Computed values

ZrWGe₂Si₂ (P4mm, #99) | GGA-PBEsol | basal-plane ρλ: 13.01 10⁻¹⁶ Ω m² | ρλ along the c-axis: 27.88 10⁻¹⁶ Ω m² | polycrystalline Poisson's ratio ν (Hill average): 0.194 | vL (polycrystal): 6.207 km s⁻¹ | polycrystalline transverse sound velocity: 3.823 km s⁻¹ | θD from the mean sound velocity: 504.2 K
BaAu (P6₃/mmc, #194), in the BaIr lattice | r²SCAN | basal-plane ρλ: 22.87 10⁻¹⁶ Ω m² | ρλ along the c-axis: 12.15 10⁻¹⁶ Ω m²
WPtAu (I4mm, #107) | GGA-PBEsol | basal-plane ρλ: 8.496 10⁻¹⁶ Ω m² | ρλ along the c-axis: 12.31 10⁻¹⁶ Ω m² | polycrystalline Poisson's ratio ν (Hill average): 0.332 | vL (polycrystal): 4.309 km s⁻¹ | polycrystalline transverse sound velocity: 2.163 km s⁻¹ | θD from the mean sound velocity: 288.2 K
InSn₂ (I4/mmm, #139) | r²SCAN | basal-plane ρλ: 7.294 10⁻¹⁶ Ω m² | ρλ along the c-axis: 10.16 10⁻¹⁶ Ω m²